Calculated properties

Crystal & Symmetry & Functional & Result \\
\hline
Y$_{6}$MgSe$_{8}$ & Fm-3m & r2SCAN+rVV10 & permittivity at 633 nm (ε1) -0.23; permittivity at 633 nm (ε2) 2.0 \\
SiTeS & P2$_{1}$/c & r2SCAN+rVV10 & bulk modulus 14 GPa \\
LaCoNi$_{2}$Ga$_{4}$ & R-3m & DFT (r2SCAN) & nearest neighbours (Co–Ga) 2.45 Å; nearest neighbours (Ni–Ga) 2.45 Å; nearest neighbours (La–Ga) 3.11 Å \\
Gd$_{4}$CoAt$_{5}$ & P-1 & r2SCAN+rVV10 & formation energy -1.01 eV/atom \\
HfNbSi & P4/nmm & DFT (r2SCAN) & states at the Fermi level 0.40 per eV per atom \\
Sr$_{2}$Rh & Fm-3m & DFT (r2SCAN) & mean Bader basin volume (Sr) 23.7 Å³; mean Bader basin volume (Rh) 49.3 Å³ \\
RbPb$_{2}$F$_{7}$ & Cmmm & DFT (r2SCAN) & computed band gap 0.00 eV \\
Sr$_{2}$PtP & P2$_{1}$/m & r2SCAN+rVV10 & interband ε2 (0.5 eV) 10; interband ε2 (0.75 eV) 8.6; interband ε2 (1 eV) 8.2; interband ε2 (1.25 eV) 6.2; interband ε2 (1.5 eV) 5.8; interband ε2 (2 eV) 16 \\